formula & symmetry & functional & result \\
\hline
LiAuI3 & P-1, triclinic & r²SCAN+rVV10 & absolute value of the nuclear quadrupole coupling constant of gold 427 MHz; highest nuclear quadrupole resonance frequency of gold 214 MHz \\
Mg3Au2In3 & P-62m & r2SCAN meta-GGA & absolute value of the nuclear quadrupole coupling constant of gold 148 MHz; highest nuclear quadrupole resonance frequency of gold 74.0 MHz \\
LaOsN3 & P21/c, monoclinic & r2SCAN meta-GGA & absolute value of the nuclear quadrupole coupling constant of osmium 561 MHz; highest nuclear quadrupole resonance frequency of osmium 286 MHz \\
CuIrF6 & C2/c, monoclinic & r²SCAN+U & absolute value of the nuclear quadrupole coupling constant of iridium 670 MHz; highest nuclear quadrupole resonance frequency of iridium 335 MHz \\
BaRuIrSi2 & I-4m2, tetragonal & r2SCAN meta-GGA & absolute value of the nuclear quadrupole coupling constant of ruthenium 52.8 MHz; highest nuclear quadrupole resonance frequency of ruthenium 15.8 MHz; zz component of the Ir electric-field-gradient tensor in its principal axis system 21.8 ×10²¹ V/m²; η of the EFG at Ir 0.00; absolute value of the nuclear quadrupole coupling constant of iridium 431 MHz; highest nuclear quadrupole resonance frequency of iridium 215 MHz \\
VFeRuIr & Pmmm & r2SCAN meta-GGA & absolute value of the nuclear quadrupole coupling constant of iridium 315 MHz; highest nuclear quadrupole resonance frequency of iridium 160 MHz \\
BaIr2Al9 & P6/mmm, hexagonal & r2SCAN meta-GGA & absolute value of the nuclear quadrupole coupling constant of iridium 198 MHz; highest nuclear quadrupole resonance frequency of iridium 99.2 MHz \\
Nb2AuAl3 & P63/mmc, hexagonal & r2SCAN meta-GGA & absolute value of the nuclear quadrupole coupling constant of gold 55.6 MHz; highest nuclear quadrupole resonance frequency of gold 27.8 MHz \\
Ti2AuZn2 & P4/mbm, tetragonal & r2SCAN meta-GGA & absolute value of the nuclear quadrupole coupling constant of gold 289 MHz; highest nuclear quadrupole resonance frequency of gold 145 MHz \\
Sr8MgZn2 & C2/m & r2SCAN meta-GGA & absolute value of the nuclear quadrupole coupling constant of zinc 7.71 MHz; highest nuclear quadrupole resonance frequency of zinc 2.31 MHz \\
MgAu2F8 & P21/c & r2SCAN meta-GGA & absolute value of the nuclear quadrupole coupling constant of gold 340 MHz; highest nuclear quadrupole resonance frequency of gold 170 MHz \\
CuAuAl & C2/m, monoclinic & r2SCAN meta-GGA & absolute value of the nuclear quadrupole coupling constant of gold 180 MHz; highest nuclear quadrupole resonance frequency of gold 95.7 MHz \\
TaIr & P21/m, monoclinic & r2SCAN meta-GGA & absolute value of the nuclear quadrupole coupling constant of iridium 111 MHz; highest nuclear quadrupole resonance frequency of iridium 55.8 MHz \\
La2Ni3AuSi4 & P-4m2, tetragonal & r2SCAN meta-GGA & absolute value of the nuclear quadrupole coupling constant of gold 102 MHz; highest nuclear quadrupole resonance frequency of gold 50.9 MHz \\
Ba5Sr4In4 & I4/m & r2SCAN meta-GGA & absolute value of the nuclear quadrupole coupling constant of indium 110 MHz; highest nuclear quadrupole resonance frequency of indium 18.0 MHz \\
Ca2LaIr & Pnma, orthorhombic & r2SCAN meta-GGA & absolute value of the nuclear quadrupole coupling constant of lanthanum 18.9 MHz; highest nuclear quadrupole resonance frequency of lanthanum 4.06 MHz; zz component of the Ir electric-field-gradient tensor in its principal axis system -22.6 ×10²¹ V/m²; η of the EFG at Ir 0.73; absolute value of the nuclear quadrupole coupling constant of iridium 447 MHz; highest nuclear quadrupole resonance frequency of iridium 242 MHz \\
Ti3NbIr2 & Cmmm & r2SCAN meta-GGA & absolute value of the nuclear quadrupole coupling constant of iridium 276 MHz; highest nuclear quadrupole resonance frequency of iridium 138 MHz \\
CaAu4Zn2 & I4/mmm, tetragonal & r2SCAN meta-GGA & absolute value of the nuclear quadrupole coupling constant of gold 211 MHz; highest nuclear quadrupole resonance frequency of gold 106 MHz \\
Tl3MgHg2F9 & P-3m1, trigonal & r2SCAN meta-GGA & absolute value of the nuclear quadrupole coupling constant of mercury 15.9 MHz; highest nuclear quadrupole resonance frequency of mercury 7.94 MHz \\
SrIrCu3 & Cmcm, orthorhombic & r2SCAN meta-GGA & absolute value of the nuclear quadrupole coupling constant of iridium 159 MHz; highest nuclear quadrupole resonance frequency of iridium 84.8 MHz \\
Sr2Ag3AuGa4 & P-4m2, tetragonal & r2SCAN meta-GGA & absolute value of the nuclear quadrupole coupling constant of gold 78.3 MHz; highest nuclear quadrupole resonance frequency of gold 39.2 MHz \\
TaRu2Pt & P4/mmm & r2SCAN meta-GGA & absolute value of the nuclear quadrupole coupling constant of ruthenium 10.1 MHz; highest nuclear quadrupole resonance frequency of ruthenium 2.78 MHz; zz component of the Pt electric-field-gradient tensor in its principal axis system -2.31 ×10²¹ V/m²; η of the EFG at Pt 0.00 \\
CuHgInTe3 & Cm, monoclinic & r²SCAN+rVV10 & absolute value of the nuclear quadrupole coupling constant of mercury 76.8 MHz; highest nuclear quadrupole resonance frequency of mercury 40.9 MHz \\
SrIrTeO6 & P-31c, trigonal & r2SCAN meta-GGA & absolute value of the nuclear quadrupole coupling constant of iridium 611 MHz; highest nuclear quadrupole resonance frequency of iridium 310 MHz \\
RbHgAuSe2 & P2/c & r²SCAN+rVV10 & absolute value of the nuclear quadrupole coupling constant of mercury 148 MHz; highest nuclear quadrupole resonance frequency of mercury 81.9 MHz; zz component of the Au electric-field-gradient tensor in its principal axis system -49.7 ×10²¹ V/m²; η of the EFG at Au 0.22; absolute value of the nuclear quadrupole coupling constant of gold 658 MHz; highest nuclear quadrupole resonance frequency of gold 332 MHz \\
Rb2Hg2PdCl8 & C2/m, monoclinic & r²SCAN+rVV10 & absolute value of the nuclear quadrupole coupling constant of mercury 463 MHz; highest nuclear quadrupole resonance frequency of mercury 236 MHz \\
SrIrPtGe2 & P4/nmm & r2SCAN meta-GGA & absolute value of the nuclear quadrupole coupling constant of iridium 161 MHz; highest nuclear quadrupole resonance frequency of iridium 80.6 MHz; zz component of the Pt electric-field-gradient tensor in its principal axis system -8.50 ×10²¹ V/m²; η of the EFG at Pt 0.00 \\
Ba3InGa & C2/m, monoclinic & r2SCAN meta-GGA & absolute value of the nuclear quadrupole coupling constant of gallium 4.23 MHz; highest nuclear quadrupole resonance frequency of gallium 2.30 MHz \\
BaEu2NiO5 & Immm, orthorhombic & r²SCAN+U & absolute value of the nuclear quadrupole coupling constant of nickel 28.3 MHz; highest nuclear quadrupole resonance frequency of nickel 14.2 MHz \\
NiIrCu2 & P4mm, tetragonal & r2SCAN meta-GGA & absolute value of the nuclear quadrupole coupling constant of iridium 45.3 MHz; highest nuclear quadrupole resonance frequency of iridium 22.6 MHz \\
Mg2IrBi & P4/mmm, tetragonal & r2SCAN meta-GGA & absolute value of the nuclear quadrupole coupling constant of iridium 401 MHz; highest nuclear quadrupole resonance frequency of iridium 201 MHz \\
BaAuSeF & Cmme, orthorhombic & r2SCAN meta-GGA & absolute value of the nuclear quadrupole coupling constant of gold 513 MHz; highest nuclear quadrupole resonance frequency of gold 275 MHz \\